Computed values

Compound	Functional	Remark	Result
melt-quenched amorphous As17Ge25Se44Te14	r2SCAN+rVV10	a learned potential made the glass	material density 4.56 g/cm³
melt-quenched amorphous Al0.58Si0.42OxNy (N/(N+O) = 0.18)	r2SCAN+rVV10	a learned potential made the glass	material density 2.827 g/cm³; Young modulus 131.467 GPa; mean cationic coordination number ⟨CN⟩ 4.203; average distance between bonded atoms 1.756 Å; formation energy relative to the pure elements -2.691 eV/atom
amorphous Al32La31Si25Zr12 oxide	r2SCAN+rVV10	a learned potential made the glass	material density 4.41 g/cm³
amorphous Ta61Ti39 oxide	r2SCAN+rVV10	a learned potential made the glass	material density 6.456 g/cm³; Young modulus 101.984 GPa; mean cationic coordination number ⟨CN⟩ 5.633; average distance between bonded atoms 1.952 Å; formation energy relative to the pure elements -3.114 eV/atom
amorphous Ge50Sb10Sn10Te30	r2SCAN+rVV10	a learned potential made the glass	material density 5.68 g/cm³
melt-quenched amorphous As46Te54	r2SCAN+rVV10	a learned potential made the glass	material density 5.35 g/cm³
melt-quenched amorphous Si0.58Al0.33Sr0.09OxNy (N/(N+O) = 0.5)	r2SCAN+rVV10	a learned potential made the glass	material density 3.08 g/cm³
melt-quenched amorphous La0.95Sc0.05OxNy (N/(N+O) = 0.19)	r2SCAN+rVV10	a learned potential made the glass	material density 5.97 g/cm³
amorphous Fe56Hf18Si16Ta10	r2SCAN	a learned potential made the glass	material density 10.1 g/cm³
melt-quenched amorphous Al0.48La0.23B0.16Si0.13OxNy (N/(N+O) = 0.31)	r2SCAN+rVV10	a learned potential made the glass	material density 3.985 g/cm³; Young modulus 116.229 GPa; mean cationic coordination number ⟨CN⟩ 4.685; average distance between bonded atoms 2.024 Å; formation energy relative to the pure elements -2.609 eV/atom
melt-quenched amorphous Ga12Sb38Se50	r2SCAN+rVV10	a learned potential made the glass	material density 5.242 g/cm³; Young modulus 24.492 GPa; mean coordination number (MCN) 2.840; average distance between bonded atoms 2.626 Å; formation energy relative to the pure elements -0.255 eV/atom
melt-quenched amorphous Si0.52Al0.34La0.14OxNy (N/(N+O) = 0.1)	r2SCAN+rVV10	a learned potential made the glass	material density 3.26 g/cm³
melt-quenched amorphous Nb0.21Bi0.06Te0.73O2.075	r2SCAN+rVV10	a learned potential made the glass	material density 5.521 g/cm³; Young modulus 51.551 GPa; mean cationic coordination number ⟨CN⟩ 4.495; average distance between bonded atoms 1.993 Å; formation energy relative to the pure elements -1.538 eV/atom
melt-quenched amorphous Si0.53La0.3Hf0.17O1.85	r2SCAN+rVV10	a learned potential made the glass	material density 4.78 g/cm³
melt-quenched amorphous Ti0.8Zn0.2O1.8	r2SCAN+rVV10	a learned potential made the glass	material density 4.197 g/cm³; Young modulus 112.429 GPa; mean cationic coordination number ⟨CN⟩ 5.389; average distance between bonded atoms 1.946 Å; formation energy relative to the pure elements -3.057 eV/atom
melt-quenched amorphous Ge44Se24Te32	r2SCAN+rVV10	a learned potential made the glass	material density 5.144 g/cm³; Young modulus 25.911 GPa; mean coordination number (MCN) 2.867; average distance between bonded atoms 2.606 Å; formation energy relative to the pure elements -0.031 eV/atom
a-B5Co77P18	r2SCAN	a learned potential made the glass	material density 8.07 g/cm³
melt-quenched amorphous Ge0.47Te0.53O2	r2SCAN+rVV10	a learned potential made the glass	material density 4.950 g/cm³; Young modulus 50.290 GPa; mean cationic coordination number ⟨CN⟩ 4.196; average distance between bonded atoms 1.868 Å; formation energy relative to the pure elements -1.375 eV/atom
melt-quenched amorphous Si0.68Ca0.16P0.16O1.92	r2SCAN+rVV10	a learned potential made the glass	material density 2.359 g/cm³; Young modulus 56.260 GPa; mean cationic coordination number ⟨CN⟩ 4.296; average distance between bonded atoms 1.766 Å; formation energy relative to the pure elements -2.917 eV/atom
amorphous Si58Li28Al14 oxide	r2SCAN+rVV10	a learned potential made the glass	material density 2.372 g/cm³; Young modulus 69.594 GPa; mean cationic coordination number ⟨CN⟩ 3.962; average distance between bonded atoms 1.751 Å; formation energy relative to the pure elements -2.912 eV/atom
melt-quenched amorphous Si0.77Al0.23OxNy (N/(N+O) = 0.14)	a learned potential	-	mass density ρ_m 2.450 g/cm³; atomic density (N) 73.370 atoms/nm³; mean cationic coordination number 4.032
amorphous Si47B29Al16Ge8 oxide	r2SCAN+rVV10	a learned potential made the glass	material density 2.31 g/cm³
melt-quenched amorphous Zr0.75Al0.15Ta0.1O1.975	r2SCAN+rVV10	a learned potential made the glass	material density 5.53 g/cm³
amorphous Si52Al40Y8 oxynitride with 7% N	a learned potential	-	mass density ρ_m 2.767 g/cm³; atomic density (N) 75.641 atoms/nm³; mean cationic coordination number 4.296
a-B24Ca54Si15Zr7	r2SCAN	a learned potential made the glass	material density 2.16 g/cm³
melt-quenched amorphous Ti0.56Hf0.44O2	r2SCAN+rVV10	a learned potential made the glass	material density 6.534 g/cm³; Young modulus 140.475 GPa; mean cationic coordination number ⟨CN⟩ 6.041; average distance between bonded atoms 2.023 Å; formation energy relative to the pure elements -3.490 eV/atom
melt-quenched amorphous Sn0.78In0.17Si0.05O1.915	r2SCAN+rVV10	a learned potential made the glass	material density 6.40 g/cm³
melt-quenched amorphous Ta0.55W0.34Ge0.11O2.615	r2SCAN+rVV10	a learned potential made the glass	material density 6.041 g/cm³; Young modulus 53.263 GPa; mean cationic coordination number ⟨CN⟩ 5.199; average distance between bonded atoms 1.896 Å; formation energy relative to the pure elements -2.585 eV/atom
melt-quenched amorphous Ge14S25Sb52Te9	r2SCAN+rVV10	a learned potential made the glass	material density 5.192 g/cm³; Young modulus 28.239 GPa; mean coordination number (MCN) 2.890; average distance between bonded atoms 2.679 Å; formation energy relative to the pure elements -0.016 eV/atom
amorphous Sb40Ge29Te31	r2SCAN+rVV10	a learned potential made the glass	material density 5.844 g/cm³; Young modulus 32.111 GPa; mean coordination number (MCN) 3.130; average distance between bonded atoms 2.761 Å; formation energy relative to the pure elements 0.093 eV/atom
amorphous Si73Mg27 oxide	r2SCAN+rVV10	a learned potential made the glass	material density 2.399 g/cm³; Young modulus 69.993 GPa; mean cationic coordination number ⟨CN⟩ 4.104; average distance between bonded atoms 1.733 Å; formation energy relative to the pure elements -2.964 eV/atom
melt-quenched amorphous Si0.9Al0.1O1.95	r2SCAN+rVV10	a learned potential made the glass	material density 2.28 g/cm³